Q: What does LDA give for LiScBa2O4 (P4/mmm, no. 123)?
A: The lowest q = 0 optical phonon frequency ν_opt (minus sign if imaginary) is 73.36 cm^-1, the average ε∞ is 4.377, the directionally averaged long-wavelength refractive index is 2.092 and the birefringence n∥ − n⊥ relative to the optic axis is -0.111.

Q: What does PBEsol give for In3Al2NAs4 (R3m)?
A: The lowest q = 0 optical phonon frequency ν_opt (minus sign if imaginary) is 31.85 cm^-1.

Task: estimate the PBEsol result for Ni2CuAl3 (Cmmm).
Answer: lowest q = 0 optical phonon frequency ν_opt (minus sign if imaginary) 79.28 cm^-1

Q: What does PET-OMat-S (machine-learned potential) give for PtLaMgGe2 (I-4m2, no. 119)?
A: The lowest q = 0 optical phonon frequency ν_opt (minus sign if imaginary) is 64.14 cm^-1.

Task: estimate the r2SCAN+D3(BJ)-ATM result for Mg2GeSiSb4 (I-4, no. 82).
Answer: lowest q = 0 optical phonon frequency ν_opt (minus sign if imaginary) 50.51 cm^-1

Task: estimate the PET-OMat-S (machine-learned potential) result for InCoPdSc (F-43m, no. 216).
Answer: lowest q = 0 optical phonon frequency ν_opt (minus sign if imaginary) 130.5 cm^-1

Task: estimate the PET-MAD-S 1.6 (machine-learned potential) result for SiGe7 (P-4m2, no. 115) (at 2 GPa).
Answer: lowest q = 0 optical phonon frequency ν_opt (minus sign if imaginary) 67.31 cm^-1

Q: What does PBE0 give for ZrSc2MgN4 (I-42m, no. 121)?
A: The lowest q = 0 optical phonon frequency ν_opt (minus sign if imaginary) is 229.9 cm^-1.

Task: estimate the r²SCAN result for Ga5InP5Sb (P3m1, no. 156) (+2.4% biaxial strain in the (0001) plane, other dimensions held).
Answer: lowest q = 0 optical phonon frequency ν_opt (minus sign if imaginary) 38.64 cm^-1

Q: What does SevenNet-0+D3(BJ) (machine-learned potential) give for Zn2Cd2MgO5 (R3m, no. 160) (+2% biaxial strain in the (10-10) plane)?
A: The lowest q = 0 optical phonon frequency ν_opt (minus sign if imaginary) is 35.92 cm^-1.

Q: What does r²SCAN give for AuPtRuV (Pmmm, no. 47) (-3% biaxial strain in the (100) plane) (remark: doubtful)?
A: The lowest q = 0 optical phonon frequency ν_opt (minus sign if imaginary) is 96.21 cm^-1.

Q: What does r²SCAN give for MgBaAsBr (P4/nmm, no. 129)?
A: The lowest q = 0 optical phonon frequency ν_opt (minus sign if imaginary) is 43.84 cm^-1, the average ε∞ is 6.219 and the directionally averaged long-wavelength refractive index is 2.494.

Task: estimate the B3LYP+SOC result for Al2ZnSiP4 (I-42m, no. 121) (on the lattice of ZnGa2SiP4).
Answer: lowest q = 0 optical phonon frequency ν_opt (minus sign if imaginary) 130.5 cm^-1

Q: What does PBEsol give for PbCs2Br4 (C2/m, no. 12) (-1% biaxial strain in the (010) plane)?
A: The lowest q = 0 optical phonon frequency ν_opt (minus sign if imaginary) is 36.50 cm^-1, the average ε∞ is 3.787 and the directionally averaged long-wavelength refractive index is 1.946.

Task: estimate the PET-OMat-S (machine-learned potential) result for Li2SiSe3 (Cc).
Answer: lowest q = 0 optical phonon frequency ν_opt (minus sign if imaginary) 57.30 cm^-1

Task: estimate the r2SCAN+D3(BJ) result for ZrTiPt2Si2 (P-4m2) (-2.4% biaxial strain in the (100) plane, other dimensions held).
Answer: lowest q = 0 optical phonon frequency ν_opt (minus sign if imaginary) 110.6 cm^-1, average ε∞ 15.36 and directionally averaged long-wavelength refractive index 3.919

Q: What does PBEsol give for PtSe (R3m, no. 160) (+2% biaxial strain in the (0001) plane)?
A: The lowest q = 0 optical phonon frequency ν_opt (minus sign if imaginary) is 77.50 cm^-1.

Task: estimate the r²SCAN result for TiOsIrAl (F-43m).
Answer: lowest q = 0 optical phonon frequency ν_opt (minus sign if imaginary) 193.7 cm^-1

Q: What does r²SCAN give for beta-SrHN?
A: The lowest q = 0 optical phonon frequency ν_opt (minus sign if imaginary) is 84.64 cm^-1, the average ε∞ is 4.275 and the directionally averaged long-wavelength refractive index is 2.068.

Task: estimate the PBEsol result for layered hexagonal MoMgN2.
Answer: lowest q = 0 optical phonon frequency ν_opt (minus sign if imaginary) 121.7 cm^-1, Tr(κL)/3 at 300 K 55.19 W m⁻¹ K⁻¹, phonon thermal conductivity perpendicular to the c-axis at 300 K 68.60 W m⁻¹ K⁻¹, lattice thermal conductivity κL along c at 300 K 28.38 W m⁻¹ K⁻¹ and mean phonon thermal conductivity κph at 300 K, excluding phonon-isotope scattering 67.77 W m⁻¹ K⁻¹

Task: estimate the PET-OMAD-S (machine-learned potential) result for TiZrGe2Si2 (C2, no. 5).
Answer: lowest q = 0 optical phonon frequency ν_opt (minus sign if imaginary) 119.3 cm^-1

Task: estimate the vdW-DF-cx result for PdCa2H4 (I4/mmm, no. 139).
Answer: lowest q = 0 optical phonon frequency ν_opt (minus sign if imaginary) 127.1 cm^-1

Task: estimate the PBEsol result for Rb2NaRhF6 (Fm-3m).
Answer: lowest q = 0 optical phonon frequency ν_opt (minus sign if imaginary) 66.22 cm^-1

Q: What does PBEsol give for Hf2GeSiO8 (C2/m, no. 12)?
A: The lowest q = 0 optical phonon frequency ν_opt (minus sign if imaginary) is 60.06 cm^-1, the average ε∞ is 4.592 and the directionally averaged long-wavelength refractive index is 2.143.

Task: estimate the r2SCAN+rVV10 result for SnPb5S5Te (P3m1, no. 156).
Answer: lowest q = 0 optical phonon frequency ν_opt (minus sign if imaginary) 20.43 cm^-1

Q: What does SOGGA give for MgNbGa2 (P4/mmm)?
A: The lowest q = 0 optical phonon frequency ν_opt (minus sign if imaginary) is 145.9 cm^-1.

Task: estimate the SevenNet-0 (machine-learned potential) result for TaRh3 (P63/mmc) (on the lattice of WRh3).
Answer: lowest q = 0 optical phonon frequency ν_opt (minus sign if imaginary) 60.52 cm^-1

Task: estimate the rVV10 result for N (P-1) (at 2 GPa) (remark: doubtful: the cell isn't fully relaxed).
Answer: lowest q = 0 optical phonon frequency ν_opt (minus sign if imaginary) 95.80 cm^-1

Task: estimate the rVV10 result for cinnabar-type HgSe (P3_221, no. 154) (-1.5% biaxial strain in the (11-20) plane).
Answer: lowest q = 0 optical phonon frequency ν_opt (minus sign if imaginary) 30.39 cm^-1

Q: What does r²SCAN give for NbLuSi (P4/nmm, no. 129)?
A: The lowest q = 0 optical phonon frequency ν_opt (minus sign if imaginary) is 93.30 cm^-1.

Q: What does HSE06 give for Rb4H2ClBr (P2/m, no. 10) (at 6 GPa)?
A: The lowest q = 0 optical phonon frequency ν_opt (minus sign if imaginary) is 31.68 cm^-1.

Task: estimate the PET-OMAD-S (machine-learned potential) result for Zn2Ca2SiGe (P-6m2, no. 187).
Answer: lowest q = 0 optical phonon frequency ν_opt (minus sign if imaginary) 58.89 cm^-1